First-principles data

When a neutral Te atom on Si's site in clean Si(001)-(2×1) under −1.5% biaxial strain (2.29 nm² surface cell) is calculated with r2SCAN+rVV10 (remark: this method missed its lab check; may include the trapping of the dopant's carrier), the segregation energy from the ninth atomic layer to the second atomic layer (negative if favourable) is -1.48 eV, the segregation energy from the ninth atomic layer to the third atomic layer (between the dimer rows) (negative if favourable) is -0.71 eV and the segregation energy from the ninth atomic layer to the sixth atomic layer (negative if favourable) is -0.27 eV.

We ran rev-vdW-DF2//r2SCAN+rVV10 on a neutral Sb atom on Si's site in clean Si(001)-2×1, strained by −1.5% in its plane (2.29 nm² cell) (remark: r2SCAN+rVV10 missed its lab check; may include the trapping of the dopant's carrier; the reference's carrier lies at the surface, so it depends on that one's depth) and found that its segregation energy from the ninth atomic layer to the second atomic layer (negative if favourable) is -0.50 eV.